Simulation summary

1. hydroxylated monoclinic HfO2(001), with 7.6 bridging OH per nm², recoil ejection of H from the surface, kick along the outward normal to the H atom, which has 1 H-O bond to the surface and is outermost, 1.06 nm² cell at 0 K, one trajectory after a recoil of 6.641 eV: r²SCAN molecular dynamics potential energy change at 1.57 fs 1.60 eV, potential energy change at 3.53 fs 3.77 eV, potential energy change at 6.69 fs 5.06 eV, potential energy change at 11.82 fs 5.14 eV, potential energy change at 17.66 fs 5.21 eV
2. α-quartz SiO2(0001) (9.7 geminal silanols per nm²) with 6.3 OH per nm² replaced by F, one impact of a neutral 50 eV Ar atom, at normal incidence onto a 0 K slab, trajectory passing 0.42 Å from F at the top and 1.70 Å from H 0.1 Å lower, depths measured from the host's highest atom, positive downward, negative above: r²SCAN molecular dynamics (remark: the total energy wasn't well conserved; one trajectory, not a mean) potential energy change at 0.8 fs -0.01 eV, potential energy change at 5 fs 0.13 eV, potential energy change at 9.2 fs 1.91 eV, potential energy change at 13.5 fs 11.74 eV, potential energy change at 16.2 fs 17.69 eV, potential energy change at 20.2 fs 16.01 eV
3. Si(111)-H (one H per top Si atom) with Br substituted for H at 5.2 nm⁻², one impact of a neutral 25 eV Ar atom, normal incidence, aimed 0.1 Å from the highest Si atom, on a line passing 0.11 Å from an H 1.5 Å above the top and 0.10 Å from an Si at the top, slab at 0 K, depths below the host's highest atom, negative above it: r²SCAN molecular dynamics (remark: one trajectory, not a mean) potential energy change at 1.2 fs -0.03 eV, potential energy change at 7.1 fs 0.09 eV, potential energy change at 13 fs 1.02 eV, potential energy change at 19 fs 4.93 eV, potential energy change at 22.1 fs 7.28 eV, potential energy change at 26.5 fs 4.29 eV